crystal	system	functional	remark	barrier to pass through the sheet from its deepest physisorption well [eV]
one N<sub>2</sub> molecule on a freestanding single h-BN layer with a 10-atom fused double-ring pore whose 8 rim atoms are each mono-H-terminated	two-sided asymmetry of the relaxed defect, with one side defined as upper	RPBE-D3(0) on r2SCAN+rVV10 geometries	r2SCAN+rVV10 missed its lab check on the few such cases measured; partly strain, at r2SCAN+rVV10's lattice constant	0.15